Computed values

r2SCAN+rVV10 run on (100) surface of HfF4, ligand transfer F* + AlCl(CH3)2 → Cl* + AlF(CH3)2, which hands Cl to a top Hf atom (originally bonded to 6 F), 1.52 nm² cell (remark: this method missed its lab check on barriers; a higher saddle may lie on the way; a lower path may exist; a more strongly bound state lies off this path) finished: overall activation barrier including product desorption (maximum energy increase from any state to a subsequent one) = 1.87 eV
optB88-vdW//rev-vdW-DF2 run on reaction HCOOH* → HCOO* + H* on Ru(0001) precovered with 1.3 hfac per nm², 1.59 nm² cell, hfac: hexafluoroacetylacetonate (remark: the same calculation in rev-vdW-DF2 missed its lab check on clean surfaces' barriers; an adsorbed state may be short-lived) finished: Ea from the adsorbed reactant = 0.58 eV
r2SCAN+rVV10//rev-vdW-DF2 run on the reaction SiCl2CH3* → SiClCH3* + Cl* on Si/Ti-terminated Ti5Si3(0001) (remark: not checked against measurements; run without spin, with rev-vdW-DF2's change with spin added; the program warned about an electronic state) finished: ΔEr (each adsorbed species calculated separately) = -1.18 eV
rev-vdW-DF2 run on transition state for H diffusion into Pd(111), the most weakly bound atom of an adsorbed layer of 10.1 H atoms/nm² (6 per cell), with the others left on the surface, between its most stable site on the surface and that up to 2.15 Å deep finished: height of the hydrogen atom over the uppermost atoms of the pristine surface = -0.16 Å, r(H–nearest Pd) = 1.69 Å, distance between H and its nearest H neighbour in the adsorbed layer = 2.99 Å, Bader charge on H = -0.04 e